| crystal | system | theory | remark | result |
|---|---|---|---|---|
| amorphous SiO2 surface bearing 4.1 OH groups per nm² | reaction O-H* + O-SiHCl2* → (O)2SiHCl* + HCl (later ligand exchange; following O-H* + SiHCl3 → O-SiHCl2* + HCl; the grafted Si is bonded to one O of the surface), in-plane supercell area 1.45 nm² | ωB97M-V//r2SCAN+rVV10 | r2SCAN+rVV10 missed its lab check on barriers; one patch of a glass that a learned potential made | activation barrier 1.10 eV; reverse barrier (from the adsorbed products) 1.17 eV; overall barrier (largest rise from any state to a later one, desorption included) 1.16 eV |
| (0001) surface of β-Si3N4 with 6.0 OH and 6.0 NH groups per square nanometre | reaction Ru(cymene)(chd) → Ru(cymene)* + chd (Ru(cymene)(chd) = (1,3-cyclohexadiene)(p-cymene)ruthenium), in-plane cell area 1.50 nm² | HSE06-D3(BJ)//r2SCAN+rVV10 | r2SCAN+rVV10 missed its lab check on barriers; a lower path may exist; from a constrained structure, not a true saddle; the slab has a lower form | activation barrier (from the adsorbed state) 3.22 eV; transition-state energy (relative to the separated reactants) 2.30 eV |
| Cl-passivated Si(001)-2×1 | reaction BH3(g) + Cl* → BH2* + HCl(g) (exchange with a surface group; the two bonds swap partners) at a surface Si atom, A_cell = 2.36 nm² | HSE06-D3(BJ)//r2SCAN+rVV10 | not checked against measurements | activation barrier (from the adsorbed state) 1.75 eV; transition-state energy (relative to the separated reactants) 1.52 eV; reverse barrier (from the adsorbed products) 1.32 eV; overall barrier (largest rise from any state to a later one, desorption included) 1.75 eV |
| dimerized (100) face of Si0.5Ge0.5 (2×1 reconstruction, every dimer atom singly H-terminated) | reaction Si-H* + Hf(NMe2)4 → Si-Hf(NMe2)3* + HNMe2 (Hf(NMe2)4 = tetrakis(dimethylamido)hafnium), in-plane cell area 1.22 nm² | HSE06-D3(BJ)//r2SCAN+rVV10 | r2SCAN+rVV10 missed its lab check on barriers; a lower path may exist; one random arrangement of the alloy | activation barrier (from the adsorbed state) 0.54 eV; transition-state energy (relative to the separated reactants) -0.30 eV |
| amorphous HfO2 with 6.7 OH per nm² | reaction C6H13S* + H* → HexSH at a full inhibitor layer of hexanethiol (bound by HexSH + OH* → C6H13S* + H2O; 4.2 per nm²), 1.19 nm² cell | HSE06-D3(BJ)//r2SCAN+rVV10 | r2SCAN+rVV10 missed its lab check on layers' densities and losses; one patch of a glass that a learned potential made | activation barrier 0.50 eV; reaction energy (to the adsorbed products) 0.28 eV; reaction energy (to the separated products) 1.42 eV; desorption energy of the gaseous product 1.14 eV |
| borophosphosilicate glass with three B and two P to 14 Si (modelled as Si28B6P4O75) | reaction P-O + HF → P-F + H-O of one molecule with one P-O bond, at the bond with the lowest transition state found | r2SCAN on r2SCAN+rVV10 geometries | barely checked against measurements; the glass is a bond-switching model; probably about 0.2 eV too low, to judge by coupled cluster on molecules; the molecule may have easier ways to react; a higher saddle may lie on the way; the H passes by way of another atom | activation barrier (from the molecule's lowest state beside the bond) 1.02 eV |